orthorhombic WCo2B4 (No. 71) by r2SCAN meta-GGA -> electric field gradient (EFG) V_zz at tungsten nuclei 7.60 ×10²¹ V/m², tungsten electric field gradient (EFG) asymmetry parameter 0.46, electric field gradient (EFG) V_zz at cobalt nuclei 2.03 ×10²¹ V/m², cobalt electric field gradient (EFG) asymmetry parameter 0.44, magnitude of e²qQ/h at the Co site 20.7 MHz, highest-frequency Co NQR line 4.34 MHz
orthorhombic Li6Au5Cd (No. 71) by r2SCAN meta-GGA -> electric field gradient (EFG) V_zz at cadmium nuclei 1.66 ×10²¹ V/m², cadmium electric field gradient (EFG) asymmetry parameter 0.85